{"formula": "hexagonal Ni₃N", "sg": "#182", "case": "Al incorporated on the Ni sublattice (Al_Ni), 1 out of 18", "xc": "BEEF-vdW", "remark": "doubtful: it includes the strain energy of another functional's geometry", "energy of substitution [eV]": -0.8}
{"formula": "tetragonal Pd₇AgSe₂", "sg": "#139", "case": "neutral vacancy on the Pd sublattice (V_Pd) (11-fold site), 30-atom simulation cell, with respect to the elemental phases", "xc": "SG4", "remark": "doubtful: it includes the strain energy of another functional's geometry", "energy of formation [eV]": 1.0}
{"formula": "monoclinic Cr₃N₂", "sg": "#12", "case": "O incorporated on the N sublattice (O_N) (site 2 of 3), 1 out of 18", "xc": "r2SCAN+rVV10", "remark": "doubtful: it includes the strain energy of another functional's geometry", "energy of substitution [eV]": -0.8}
{"formula": "Ru3Ge7", "sg": "Im-3m", "case": "neutral Ge vacancy (4-fold site), 40-atom cell, Ge-rich", "xc": "GGA-PBEsol", "energy of formation [eV]": 2.5}
{"formula": "monoclinic CaZnAl", "sg": "#12", "case": "Au incorporated on the Zn sublattice (Au_Zn), 1 out of 12", "xc": "PET-OMAD-S (machine-learned potential)", "energy of substitution [eV]": -1.1}
{"formula": "CaPd4Bi2", "sg": "P42/mnm", "case": "Hf substituting for Ca, 1 in 4", "xc": "r2SCAN-L", "DOS within ~0.4 eV of EF [states/eV per atom]": 0.523}
{"formula": "TaSn", "case": "(001) thin film, thickness: approx. 11 Å", "xc": "HSE06", "DOS within ~0.2 eV of EF [states/eV per atom]": 0.335}
{"formula": "triclinic K₆CuSi₂O₈", "sg": "#2", "case": "F incorporated on the O sublattice (F_O) (site 4 of 4), 1 out of 16", "xc": "vdW-DF-C09", "total magnetization of the cell [μ_B]": 1, "maximum atom-resolved spin moment [μ_B]": 0.486}